amorphous In-Ga-Zn-O (In:Ga:Zn = 1:4:1), Ga atom (bonded to 5 O; 2.45 Å from the defect) at interstitial H (charge -1; as H on metal; nearest metals Ga at 1.6 Å, Ga at 2.5 Å, In at 2.7 Å, Ga at 2.9 Å and Ga at 3.4 Å)
functional: DFT (r2SCAN)
remark: such values missed their lab check; a learned potential made the glass; usually not the lowest form at this charge
quadrupole coupling C_Q of ⁷¹Ga: -19.3 MHz
field-gradient asymmetry η: 0.77

Ti(N(CH3)2)3Cp adsorbed on Si/Ti-terminated C54-TiSi2(131) (axes a < b < c)
functional: optB88-vdW//rev-vdW-DF2
remark: the same calculation in rev-vdW-DF2 missed its lab check; some starts fell apart, so it may be short-lived
formation energy (against Ti(N(CH3)2)3Cp(g)): -2.15 eV
formation energy (against Ti(s), CH4(g), NH3(g) and H2(g)): 6.90 eV

HfBr4 adsorbate on (2×1)-reconstructed diamond(100) terminated by one H per surface dimer atom, 0.99 intact molecules per nm²
functional: r2SCAN+rVV10
net Bader charge on the adsorbate: 0.00 e
vacuum level shift on adsorption: 0.01 eV

am-InGaZnO4, In atom (with a share of the trapped electrons; neighbours O at 2.03, 2.13, 2.44 and 2.56 Å; nearest metal In at 2.98 Å; 3.06 Å from the defect) at interstitial H (charge -1; as a hydroxyl; nearest metals Zn at 2.4 Å, Zn at 2.4 Å, Zn at 2.4 Å, Zn at 2.9 Å and Zn at 3.0 Å)
functional: HSE06 on r2SCAN geometries
remark: such values missed their lab check, which had only other elements; a learned potential made the glass; metals trap two of the electrons, and in HSE06 such forms are almost never as stable as charge +1; includes a lasting rearrangement of the glass; the sign means little, as η is near 1
quadrupole coupling C_Q of ¹¹⁵In: -437 MHz
field-gradient asymmetry η: 0.93